4H polytype of SiC (P6₃mc) in which magnesium occupies 1.56% of the carbon sites (7.6×10²⁰ dopants per cm³), periodic array of neutral dopants, site beside 4 Si (hexagonal), at the undoped r2SCAN lattice, site symmetry m, no spin-orbit coupling
functional: TASK on r2SCAN geometries
remark: not checked against measurements; another form is close in energy, and other methods may prefer it
total spin moment per impurity: 2 μ_B
site-projected magnetic moment of Mg: 0.10 μ_B
local magnetic moment on the neighbors of Mg: 0.58 μ_B

reaction Ir(MeCp)(chd)* + H* → Ir(chd)* + MeCpH* on Ir(100), MeCpH: 1-methylcyclopentadiene, chd: 1,3-cyclohexadiene
functional: harmonic transition-state theory on optB88-vdW//rev-vdW-DF2
remark: the same calculation in rev-vdW-DF2 missed its lab check on barriers; an adsorbate's ring lies on the surface, and has nearly left its metal; the saddle is only one stage's, and another may be higher; the barrier may be far too high, as the path may not begin at the reactant's lowest pose; DFT didn't follow the whole path
log10 of the forward reaction rate per site in s⁻¹ at unit coverages and 200 °C: 1.0
log10 of the forward reaction rate per site in s⁻¹ at unit coverages and 300 °C: 3.1
log10 of the forward reaction rate per site in s⁻¹ at unit coverages and 400 °C: 4.6

ordered Mg₀.₇₅Cd₀.₂₅Te (P4̄3m, cubic), sodium interstitial, an ordered alloy
functional: r2SCAN+rVV10
QTAIM charge of the Na atom with the defect in the +1 charge state: 0.82 e

heteroepitaxial Si₀.₅Ge₀.₅ on Si(001) constrained to the substrate's in-plane lattice constant, Ge atom (bonded to 1 Si at 2.40 Å and 2 Ge at 2.44 to 2.58 Å; 2.1 Å from the defect's centre; 6.4 Å into the Si0.5Ge0.5 from the interface) at a Si vacancy (charge 0; 4.9 Å into the Si0.5Ge0.5 from the interface) in a stack
functional: HSE06 hybrid DFT
remark: one small model of the interface
ground-state Ge partial charge from intrinsic atomic orbitals: -0.05 e